Computed values

Task: estimate the r2SCAN result for PdAg (#11).
Answer: density of states within about 0.2 eV of the Fermi level 0.414 states/eV per atom, mean Fermi velocity 6.014 10⁵ m/s, shear modulus (Hill average) 40.81 GPa, Young's modulus (Hill average) 111.5 GPa, Poisson's ratio (Hill average) 0.366 and longitudinal speed of sound in a polycrystal 4.168 km/s

Task: estimate the N12 result for Y2Ni3ZnGe4 (#115) (8 GPa).
Answer: density of states within about 0.2 eV of the Fermi level 0.347 states/eV per atom